First-principles data

Compound	Space group	Case	Method	Remark	Result
Nb2MoRu	P4/mmm	-	DFT-r2SCAN	doubtful	mean carrier speed at the Fermi energy 4.162 10⁵ m/s
CV2	P-3m1	-1% biaxial strain in the (11-20) plane	DFT-r2SCAN	-	mean carrier speed at the Fermi energy 2.402 10⁵ m/s; ΔE vs. the undeformed cell 3.494 meV per atom; ⟨σ∥⟩ (tension positive) -5.346 GPa
CaZn2Ga	R-3m	-	AM05	doubtful	mean carrier speed at the Fermi energy 6.951 10⁵ m/s
MgAu2Al	Fm-3m	-	DFT (LDA)	doubtful	mean carrier speed at the Fermi energy 13.42 10⁵ m/s
ordered Hf0.5Zr0.5N	P-6m2	started as P3m1	revTPSS	doubtful	mean carrier speed at the Fermi energy 4.781 10⁵ m/s
PtCoGeSi	P4mm	on the lattice of PtTiGeSi	DFT-r2SCAN	-	mean carrier speed at the Fermi energy 2.898 10⁵ m/s; largest single-site spin moment (m_max) 1.061 μ_B
L12-ordered Au3Cu	-	-	LAK	-	mean carrier speed at the Fermi energy 9.609 10⁵ m/s
ZrNbMn2	P4/mmm	-	DFT (LDA)	doubtful	mean carrier speed at the Fermi energy 3.391 10⁵ m/s
HfN	P63/mmc	-2.25% uniaxial strain along [0001], other dimensions held	r²SCAN+rVV10	doubtful	mean carrier speed at the Fermi energy 5.247 10⁵ m/s
ordered Sn0.5Ge0.5	C2/m	-1.2% biaxial strain in the (010) plane	DFT-PBEsol	doubtful	mean carrier speed at the Fermi energy 8.837 10⁵ m/s
TiNi2Pt	P4/mmm	+1.5% biaxial strain in the (001) plane	DFT-r2SCAN	-	mean carrier speed at the Fermi energy 2.136 10⁵ m/s; ΔE vs. the undeformed cell 5.623 meV per atom; ⟨σ∥⟩ (tension positive) 4.753 GPa
Np	P4/nmm	-	AM05	doubtful	mean carrier speed at the Fermi energy 2.103 10⁵ m/s
MoCo2Ni	P4/mmm	-	DFT (LDA)	-	mean carrier speed at the Fermi energy 2.226 10⁵ m/s
V2WFe	Fm-3m	-	DFT-PBEsol	doubtful	mean carrier speed at the Fermi energy 2.534 10⁵ m/s
TiMoRu2	P4/mmm	-	TPSS	-	mean carrier speed at the Fermi energy 4.320 10⁵ m/s
Sc3Cu	Pm-3m	-	optB88-vdW	-	mean carrier speed at the Fermi energy 1.373 10⁵ m/s
TaN	P63/mmc	on the lattice of HfN	DFT-r2SCAN	doubtful	mean carrier speed at the Fermi energy 5.116 10⁵ m/s
ZnBi2	P6/mmm	-	PBEsol+SOC	doubtful	mean carrier speed at the Fermi energy 7.606 10⁵ m/s
MoZrN2	P-6m2	-	DFT-r2SCAN	doubtful	mean carrier speed at the Fermi energy 2.573 10⁵ m/s
TaMoW2	Fm-3m	-	DFT-HSE06	doubtful	mean carrier speed at the Fermi energy 9.605 10⁵ m/s
LaBi	P4/mmm	at 4.5 GPa	DFT (LDA)	doubtful	mean carrier speed at the Fermi energy 3.671 10⁵ m/s
Ir3Au	I4/mmm	on the lattice of Ir3Rh	rMS-RPBEl	doubtful	mean carrier speed at the Fermi energy 4.278 10⁵ m/s
NbAu2	P6/mmm	-4.5% biaxial strain in the (11-20) plane, other dimensions held	vdW-DF3-opt2	doubtful	mean carrier speed at the Fermi energy 6.025 10⁵ m/s
LiNbPt2	P4/mmm	-1% biaxial strain in the (001) plane	DFT-PBEsol	doubtful	mean carrier speed at the Fermi energy 5.819 10⁵ m/s; ΔE vs. the undeformed cell 2.068 meV per atom
ZrIr2Co	P4/mmm	-	DFT (LDA)	-	mean carrier speed at the Fermi energy 3.751 10⁵ m/s
BaSrRhGe	R3m	-3% biaxial strain in the (0001) plane	SG4	doubtful	mean carrier speed at the Fermi energy 2.334 10⁵ m/s
Cu3Mg	Pm-3m	on the lattice of Cu3Ag	DFT-r2SCAN	doubtful	mean carrier speed at the Fermi energy 10.86 10⁵ m/s
alpha-Ti	-	-	SG4	-	mean carrier speed at the Fermi energy 2.568 10⁵ m/s
α-Ta2C	-	+3.38% shear strain between [1-100] and [0001]	GW (G0W0@PBE)	-	mean carrier speed at the Fermi energy 4.215 10⁵ m/s
L12 TiNi3	Pm-3m	-	BEEF-vdW	-	mean carrier speed at the Fermi energy 1.617 10⁵ m/s; energy per atom referenced to the P63/mmc structure 17.16 meV per atom
AgZnIn2	R-3m	+2.4% biaxial strain in the (0001) plane	r²SCAN+rVV10+SOC	doubtful	mean carrier speed at the Fermi energy 9.876 10⁵ m/s
InBi	P-6m2	-	DFT-PBEsol	-	mean carrier speed at the Fermi energy 9.772 10⁵ m/s